First-principles data

Calculations on YSc2AlGa2N6 (space group Pmm2) with RPBE (remark: doubtful: it includes the strain energy of another functional's geometry) yield a mixing energy relative to YSc3Ga2N6 and YAl3Ga2N6 in the Pmm2 structure of 17.48 meV atom⁻¹.